Calculated properties

WC predicts that Zr3NbCu2 (P4/mmm) (remark: doubtful: it includes the strain energy of another functional's geometry) has an E_form of -0.05 eV/atom. DFT-LDA predicts that Ni6GaAl5 (Cmmm) (remark: doubtful: it includes the strain energy of another functional's geometry) has an E_form of -0.64 eV/atom. r2SCAN meta-GGA predicts that orthorhombic HfTiZrNi4Si4 (Imm2) has an E_form of -0.88 eV/atom. r2SCAN meta-GGA predicts that orthorhombic Nb-V-W compound NbV2W9 (Immm) has an E_form of -0.07 eV/atom. GGA-PBEsol predicts that tetragonal zirconium titanium arsenide ZrTiAs (I4/mmm) has an E_form of -1.07 eV/atom. MACE-MPA-0 (machine-learned potential) gives orthorhombic V-Rh-Pt compound V3RhPt4 (Amm2) an E_form of -0.49 eV/atom. vdW-DF-C09 gives hexagonal Mg-Zn-In-Ga compound Mg6ZnInGa (P-62c) (remark: doubtful: it includes the strain energy of another functional's geometry) an E_form of -0.11 eV/atom. SevenNet-0 (machine-learned potential) gives trigonal ordered Sn0.25Si0.75O2 (P3) an E_form of -2.45 eV/atom. r²SCAN+D3(BJ) predicts that a freestanding sheet of orthorhombic AlOCl (aluminum chloride oxide) (Pca2_1) (1 layer) has an E_form of -2.62 eV/atom. r2SCAN meta-GGA predicts that orthorhombic ordered Hg0.5Zn0.5S0.5Se0.5 (P222_1) has an E_form of -0.56 eV/atom. DFT-LDA predicts that hexagonal La-Pd-Ga compound LaPdGa (P-6m2) has an E_form of -0.81 eV/atom. GGA-PBEsol predicts that tetragonal magnesium tin phosphide MgSnP (P4/nmm) has an E_form of -0.29 eV/atom.